Simulation summary

* orthorhombic ordered Sc0.25Ga0.5Al0.25N (space group Pmm2): PBEsol m_h* (harmonic average over directions) 1.422 m_e, Voigt–Reuss–Hill shear modulus 74.78 GPa, Young's modulus (Voigt–Reuss–Hill average) 196.5 GPa, Poisson's ratio (Hill) 0.314, polycrystalline longitudinal sound velocity 7.658 km s⁻¹
* monoclinic Au3Ag2 (space group C2/m), (001)-plane biaxial strain: +2.4%: LDA electronic density of states near the Fermi level (within about 0.2 eV) 0.259 states/eV per atom
* monoclinic SrZnIn (space group C2/m): r2SCAN electronic density of states near the Fermi level (within about 0.4 eV) 0.470 states/eV per atom, highest Gamma-point phonon wavenumber of the calculated cell 160.3 cm-1
* V2Cu3Zn (space group P4/mmm): PBEsol K_0 169 GPa
* orthorhombic Ca4AsPF2 (space group Pmm2): LDA (remark: doubtful) average ε_∞ 7.269, orientationally averaged refractive index in the long-wavelength limit 2.696
* 2H-Au: PBEsol transverse acoustic velocity v_T in polycrystalline form 1.254 km s⁻¹, elastic Debye temperature θ_D 164.8 K; vs observed: Au (fcc, Fm-3m): Debye temperature 165 K (0 K, calorimetric); Au (phase not stated): transverse speed of sound 1.2 km/s (293 K, isotropic solid)
* rhombohedral Al2B3P4N (space group R3m): r2SCAN (remark: without LO-TO splitting) highest optical phonon frequency at Γ 967 cm-1
* monoclinic ordered CsCuTe0.75Se0.25 (space group Cm), -4.5% uniaxial deformation along [100], cell otherwise fixed: r2SCAN energy relative to the unstrained structure 6.151 meV atom⁻¹, σ (uniaxial, tension positive) -1.096 GPa
* orthorhombic InAl2P2As (space group Imm2): PBEsol m_e* 0.33 m_e
* Ba3In4O9 (space group R-3): LDA volume 15 Å³/atom
* L12 Cu3Al: PBEsol elastic constant C44 98.04 GPa, Poisson's ratio (Hill) 0.342
* InBiO4 (space group P2/c): HSE06 lowest zone-center optical phonon frequency (negative if imaginary) 109.3 cm-1
* rhombohedral InSiP (space group R3m): PBEsol formation energy from the elements -0.1 eV atom⁻¹
* rhombohedral Ag2SnSb2 (space group R-3m): HSE06 calculated band gap 0.0 eV
* monoclinic ordered Cs1.25K0.75S0.5Se0.5 (space group Cm), +2.4% uniaxial deformation along [100], cell otherwise fixed: DD-RSH-CAM calculated band gap 3.9 eV
* orthorhombic Ca2VO3 (space group Immm): PBEsol elastic Debye temperature θ_D 664.4 K
* Cd4HgSe5 (space group R3m), at 2 GPa: r2SCAN (remark: without LO-TO splitting) highest optical phonon frequency at Γ 205 cm-1
* cubic YAl (space group Pm-3m): GAM electronic density of states near the Fermi level (within about 0.2 eV) 0.328 states/eV per atom, mean Fermi velocity ⟨v_F⟩ 5.892 10⁵ m/s
* monoclinic Ba2LaZrO6 (space group C2/m), at 4 gigapascals: SCAN+rVV10 volume 16 Å³/atom
* rhombohedral BaPd2Ge (space group R-3m): r2SCAN+rVV10 volume 23 Å³/atom
* hexagonal NbPdSi (space group P6_3/mmc): optB86b-vdW volume 15 Å³/atom
* 1T-HfSe2 (space group P-3m1), +3.6% shear strain between [1-100] and [11-20]: rev-vdW-DF2 (remark: without LO-TO splitting) highest optical phonon frequency at Γ 215 cm-1
* tetragonal SrPbCu4O4 (space group I-4m2): r2SCAN+rVV10 volume 15 Å³/atom
* RbZnInBr6 (space group P312): r2SCAN (remark: without LO-TO splitting) highest optical phonon frequency at Γ 196 cm-1